Calculated properties

LAK on r²SCAN geometries run on amorphous InGaZnO4 generated with a cooling rate of 270 K/ps, Zn atom (bonded to 4 O at 1.89 to 2.12 Å), defect-free quenched configuration #1 (remark: such values missed their lab check; a learned potential made the glass) finished: ⁶⁷Zn NQCC (C_Q) = 26.0 MHz